Computed values

* In2GaAlP4 [Cm], -2% biaxial strain in the (001) plane: r2SCAN strain energy per atom 8.094 meV per atom, mean biaxial stress (tension positive) -2.878 GPa
* CsSnClIBr [No. 123]: r2SCAN a-axis length 6.095 angstrom, lattice constant c 22.13 angstrom, density ρ 3.990 g/cc, average distance from each atom to its closest neighbor 3.128 angstrom, min. Sn–1NN distance 2.721 angstrom, maximum distance from Sn to its first-shell neighbors 3.048 angstrom
* Hf4S4SeTe3 [No. 160]: PBEsol density ρ 6.995 g/cc, average distance from each atom to its closest neighbor 2.619 angstrom, a-axis length 7.561 angstrom, lattice constant c 18.76 angstrom, mean distance between the Hf site and its first-shell neighbors 2.646 angstrom
* Ag2AlInTe4 [I-4]: HSE06@PBE calculated bandgap 1.4 eV
* Pd6GeSi2 [No. 174]: MACE-MPA-0 (machine-learned potential) V/N 15 Å³ per atom
* gallium aluminum telluride GaAlTe3 [No. 8]: WC (remark: doubtful: the gap is so narrow that the bands may be inverted) m_h* (harmonic average over directions) 0.471 m_0
* calcium lead telluride CaPbTe2 [No. 123], under biaxial strain of +0.8% in the (001) plane: TPSS electron effective mass 0.14 m_0
* Au2Ga2SSe3 [No. 156]: PBE+D3(BJ) V/N 22 Å³ per atom
* lanthanum bismuth aluminum oxide LaBiAl2O6 [No. 164]: HSE06@PBE calculated bandgap 3.3 eV
* Mg2N2O7 [No. 12]: PBEsol lowest optical phonon frequency at Γ (imaginary shown as negative) -687.2 cm-1
* SiGa [No. 119]: PBE V/N 17 Å³ per atom
* ordered NiGe0.25Si0.75 [No. 6]: PET-OMat-S (machine-learned potential) lowest optical phonon frequency at Γ (imaginary shown as negative) 136.3 cm-1
* scandium phosphide ScP [No. 194]: LDA VRH shear modulus G 20.67 GPa, E_VRH 57.33 GPa
* WMoS2Se2 [Pm], +1.5% uniaxial strain along [100]: SevenNet-l3i5+D3(BJ) (machine-learned potential) V/N 18 Å³ per atom
* Ag5CuSn2 [Pmm2]: PBE lowest optical phonon frequency at Γ (imaginary shown as negative) 50.11 cm-1
* KSn4P3O12 [No. 161], under biaxial strain of -1.2% in the (0001) plane: PBE lattice strain Δd/d_0 of the (0001) planes 0.642 %
* BaCaTi2O6 [Amm2], on the lattice of BaSrTi2O6: WC electron effective mass 0.67 m_0
* Ga3Al3As2Sb4 [No. 8]: PBE electron effective mass 0.10 m_0
* Re2VS4Se2, sheet: PBEsol (remark: doubtful) WF 4.0 eV
* ordered Ga0.75Al0.25As [No. 38], -3% [001] uniaxial strain: PBE V/N 24 Å³ per atom
* nickel tin iodide NiSnI6 [No. 146]: rev-vdW-DF2 net spin moment 0.2 Bohr magnetons per atom
* thallium copper selenide TlCu4Se3 [No. 123], uniaxial ε_[001] = -3%, ε_⊥ = 0: PBE average DOS within approximately ±0.2 eV of the Fermi level 0.347 states/eV per atom
* Li3Zn intermetallic [No. 225]: MACE-MPA-0 (machine-learned potential) V/N 17 Å³ per atom
* Ni3Au3Sn2 intermetallic [No. 38]: PBEsol formation enthalpy 0.0 eV/atom